Computed values

Calculations on H_i–Cl_O in α-aluminum oxide [R-3c, rhombohedral] (defect charge +1, electron spin 1/2, point symmetry ~C1) with PBEsol on HSE06 geometries (remark: this charge is never the stable one) yield a spin population summed over all Al atoms of 0.04 electrons, a spin population summed over all Cl atoms of 0.00 electrons, a spin population summed over all H atoms of 0.59 electrons and a spin population summed over all O atoms of 0.37 electrons.
Calculations on the Ge_Al defect in aluminum nitride (AlN) (q = 0, S = 1/2, approximate Cs symmetry) with DD-PBE0 on HSE06 geometries (remark: this charge is never the stable one) yield a spin population summed over all Al atoms of 0.17 electrons, a spin population summed over all Ge atoms of 0.27 electrons and a spin population summed over all N atoms of 0.56 electrons.